Simulation summary

compound  symmetry  theory  specific surface energy [J m-2]
ZnMn4FeN6(101) surface  C2/m  DFT (r2SCAN)  1.00
TlHg3Cd3SnAs3Se12(201) surface  P1  r²SCAN+rVV10  0.42